First-principles data

Formula & System & Method & Result \\
\hline
TS2 (Si–N hydrolysis assisted by NH3, Si nitride model cluster Si(OH)3-NHSi(OH)3, aqueous phase) & 3 further explicit waters, etchant at 1 mol/L, associative path; at this point: H transfer & ωB97M-V/SMD//B3LYP-D4 & Si-N WBO (bond to leaving group) 0.50; IAO charge on the central Si atom 1.84 e; q_IAO(leaving N) -1.10 e \\
second intermediate (Int2) for HF2⁻ attack on SiF3-NHSi(CH3)3 (a cluster representing SiCN) leading to Si–N bond rupture in water & 3 further explicit waters, etchant at 1 mol/L, associative path; at this point: adduct & ωB97M-V/SMD//B3LYP-D4 & Si-N WBO (bond to leaving group) 0.59; IAO charge on the central Si atom 2.04 e; q_IAO(leaving N) -0.98 e \\
second intermediate (Int2) for H2F3⁻ attack on Si(CH3)2(NH2)-NHSiH3 (a cluster representing SiCN) leading to Si–N bond rupture in water & 3 further explicit waters, etchant at 1 mol/L, associative path; at this point: adduct & ωB97M-V/SMD//B3LYP-D4 & Si-N WBO (bond to leaving group) 0.60; IAO charge on the central Si atom 1.64 e; q_IAO(leaving N) -0.97 e; Wiberg bond order (WBO) of the new silicon–fluorine bond 0.46 \\
second transition state in the aqueous cleavage of the Si-N bond of Si(SiH3)2(NH2)-NHSiH3 (a cluster model of silicon-rich nitride) by HF & 3 further explicit waters, etchant at 1 mol/L, associative path; at this point: 2 H transfers & ωB97M-V/SMD//B3LYP-D4 & Si-N WBO (bond to leaving group) 0.48; IAO charge on the central Si atom 0.98 e; q_IAO(leaving N) -1.03 e \\
second transition state in the aqueous cleavage of the Si-N bond of Si(NH2)2-NH in the ring Si(NH2)2NH(SiH2NH)3 (a cluster model of silicon nitride) by water & 3 further explicit waters, in pure water, associative path; at this point: H transfer & ωB97M-V/SMD//B3LYP-D4 & Si-N WBO (bond to leaving group) 0.52; IAO charge on the central Si atom 1.73 e; q_IAO(leaving N) -1.04 e \\